First-principles data

Within RPBE, the (211) LaPd6ThS8 surface in Pm-3, cubic is found to have a RPBE-calculated adsorption energy E_ads for CO of -0.83 eV.
Within RPBE, the (11-21) Pd3Pt3SnSi2 surface in P-6, hexagonal is found to have a RPBE-calculated adsorption energy E_ads for CO of -1.30 eV.
Within RPBE, the (001) ReIrAl3 surface in Cmcm, orthorhombic is found to have a RPBE-calculated adsorption energy E_ads for CO of -2.50 eV.
Within RPBE, the (0001) surface of Zr9In4C6 in R-3m is found to have a RPBE-calculated adsorption energy E_ads for CO of 0.19 eV.
the (010) MgRhTl surface in Cmcm, orthorhombic was studied in RPBE (remark: relaxed again to a volume 8% larger than its try's), where its RPBE-calculated adsorption energy E_ads for CO equals -0.02 eV.
the (001) Y4Ir3 surface in I4/mmm, tetragonal (slab: large) was studied in RPBE, where its RPBE-calculated adsorption energy E_ads for CO equals -1.89 eV.
Within RPBE, the (001) surface of ZrRh2SnSb2 in P-4m2 is found to have a RPBE-calculated adsorption energy E_ads for CO of -1.18 eV, a RPBE-calculated adsorption energy E_ads for CH3 of 0.87 eV and a difference in adsorption energies ΔΔE_ads(CO − CH3) at the RPBE level of -2.05 eV.
the (10-10) Ga38As33 surface in P31m, trigonal was studied in RPBE (remark: relaxed again to a volume 9% larger than its try's), where its RPBE-calculated adsorption energy E_ads for CO equals -0.35 eV, its RPBE-calculated adsorption energy E_ads for H2O equals -0.55 eV and its difference in adsorption energies ΔΔE_ads(CO − H2O) at the RPBE level equals 0.19 eV.
Within RPBE, the (11-20) Chevrel-phase TmMo6S8 surface is found to have a RPBE-calculated adsorption energy E_ads for CO of -1.00 eV.
Within RPBE, Mg6Ni16P7 in Fm-3m, cubic (remark: −1.86 eV on another face) is found to have a RPBE-calculated adsorption energy E_ads for CO of -1.54 eV.
the (0001) Ta2InC surface in P6_3/mmc, hexagonal was studied in RPBE, where its RPBE-calculated adsorption energy E_ads for CO equals -0.01 eV.
Rh3In5GaTe in Fmm2, orthorhombic was studied in RPBE, where its RPBE-calculated adsorption energy E_ads for CO equals -1.39 eV.
Within RPBE, the (001) Nb12N13 surface in C2/m, monoclinic is found to have a RPBE-calculated adsorption energy E_ads for CO of -0.99 eV.